Simulation summary

Within HSE06 ΔSCF on r2SCAN+rVV10 geometries, a surface Zr atom (bonded to 6 O, and to S of the adsorbate; 1.6 Å below the adsorbate-free surface's top heavy atom) beside intact adsorbed PhSH on hydroxylated monoclinic ZrO2(-111), with 4.5 bridging OH per nm² (coverage 0.75 per nm²) (remark: its lab check passed, but had no case like this; at best metastable, as a reacted form is lower; less sure for a transition metal in a compound) is found to have a zirconium 3d5/2 core-electron binding energy shift (ΔCEBE) from the same level in the substrate of -0.32 eV.